Computed values

| formula | space group | case | method | remark | energy per atom referenced to the P$\bar{6}$m2-ordered phase with 50% unlike pairs [meV per atom] |
|---|---|---|---|---|---|
| Ga$_2$Cu$_2$ZrHf | No. 187 | P$\bar{6}$m2 atomic arrangement with 25% mixed pairs | r2SCAN meta-GGA | doubtful: the cells may differ in a second way, such as a distortion that only some of them made, so their differences needn't come from the stated change | -13.02 |